First-principles data

| Crystal | Space group | Case | lab value | Functional | Remark | Result |
|---|---|---|---|---|---|---|
| TiMoSe₄ | P-6m2 | neutral vacant Mo site, 24-atom cell | - | LDA | - | electronic density of states near the Fermi level (within about 0.4 eV) 0.591 states/eV per atom |
| Mg₆SnAs | Amm2 | Ag on the Mg site (next to 10 Mg and 2 Sn), 4.17% Ag | - | PBEsol | - | electronic density of states near the Fermi level (within about 0.4 eV) 0.354 states/eV per atom |
| MgCNi3 | R-3m | B substituting for C, 1 in 7 | - | PBE | doubtful | electronic density of states near the Fermi level (within about 0.4 eV) 0.679 states/eV per atom |
| MgTi₂O₄ | I4₁/amd | neutral vacant Mg site, 28-atom cell | - | PBEsol | - | electronic density of states near the Fermi level (within about 0.4 eV) 0.493 states/eV per atom |
| fcc Au | - | - | shear modulus = 27.6 GPa (fcc, 293 K), Young's modulus = 79 GPa (fcc, 293 K, annealed), C11 = 189 GPa (fcc), C12 = 163.8 GPa (fcc, single crystal, 298 K, adiabatic), C44 = 42 GPa (fcc) | optB88-vdW | - | electronic density of states near the Fermi level (within about 0.4 eV) 0.327 states/eV per atom; VRH shear modulus G 18.47 GPa; Young's modulus (Voigt–Reuss–Hill average) 53.17 GPa; second-order elastic constant C11 159.4 GPa; second-order elastic constant C12 138.5 GPa; second-order elastic constant C44 27.05 GPa |
| Sr2RuNbO6 | I4/m | neutral Nb-on-Sr antisite, 30-atom cell | - | MS2 | - | electronic density of states near the Fermi level (within about 0.4 eV) 0.145 states/eV per atom; spin polarisation in the vicinity of the Fermi level 15.35 %; total spin magnetic moment of the cell 0.570 μ_B; largest local magnetic moment (spin contribution) 0.306 μ_B |
| WAu | Pm-3m | - | - | MS2 | - | electronic density of states near the Fermi level (within about 0.4 eV) 1.108 states/eV per atom |
| Ag | Fm-3m | Pd substitutional, 12.5% Pd | - | PBE | doubtful | electronic density of states near the Fermi level (within about 0.4 eV) 0.275 states/eV per atom |
| Ti₅NbN₆ | P-3m1 | C on the N site (site 2 of 3), 4.17% C | - | rev-vdW-DF2 | - | electronic density of states near the Fermi level (within about 0.4 eV) 0.415 states/eV per atom |
| ThCr2Si2-type LaPd₂As₂ | - | Cd on the Pd site, 1 in 10 | - | r²SCAN+SOC | - | electronic density of states near the Fermi level (within about 0.4 eV) 0.360 states/eV per atom |
| TiNbGe₄ | Amm2 | - | - | rev-vdW-DF2 | - | electronic density of states near the Fermi level (within about 0.4 eV) 0.502 states/eV per atom |
| Zr2CS MAX phase | P63/mmc | N substituting for C, 1 in 8 | - | LDA | - | electronic density of states near the Fermi level (within about 0.4 eV) 0.265 states/eV per atom |